DFT results

Within HSE06, BeIn2Se4 (space group I-4) is found to have a calculated energy gap of 2.2 eV.
Within r²SCAN, Hf$_5$O$_2$N$_5$ (space group Cm, monoclinic) is found to have a calculated energy gap of 0.0 eV.
BiIrF$_8$ (space group P2$_1$/m, monoclinic) was studied in HSE06, where its calculated energy gap equals 2.1 eV.
Within HSE06, Ag$_2$SnF$_6$ (space group P2$_1$/c, monoclinic) is found to have a calculated energy gap of 3.5 eV.
Within r2SCAN+rVV10, Fr$_2$KTbI$_6$ (space group Fm$\bar{3}$m, cubic) (remark: 4f levels left out) is found to have a calculated energy gap of 3.7 eV.
Within HSE06, LaAuAs (space group Cm, monoclinic) is found to have a calculated energy gap of 0.0 eV.
Within HSE06, BiSbAs (space group C2/m, monoclinic) is found to have a calculated energy gap of 0.0 eV.
Within r2SCAN+rVV10, C$_{26}$H$_{36}$N$_2$O$_4$ (space group P$\bar{1}$, triclinic) is found to have a calculated energy gap of 2.7 eV.
RbHg$_2$F$_5$ (space group Cmcm, orthorhombic) was studied in r²SCAN, where its calculated energy gap equals 1.8 eV.
Within HSE06, Al$_2$(PO$_4$)(OH)$_3$ (space group C2/m, monoclinic) is found to have a calculated energy gap of 7.4 eV.
Within HSE06, Pt$_2$SeS$_3$ (space group C2/m, monoclinic) is found to have a calculated energy gap of 1.4 eV.
LiGaCl$_3$ (space group Pnma, orthorhombic) was studied in HSE06, where its calculated energy gap equals 5.1 eV.